DFT results

With r2SCAN + spin-orbit coupling, we obtain for O3-ScNaO2 an energy separation of the spin-split valence bands of 0.00 meV, a spin-splitting parameter α of the valence band of 0.00 eV Å, a spin-orbit-induced spin splitting in the conduction band of 0.00 meV and a spin-splitting coefficient α_CB of 0.00 eV Å.